Computed values

r2SCAN+rVV10 gives AgCuAl2S4 (I-4) a volume of 19.5 Å³ per atom.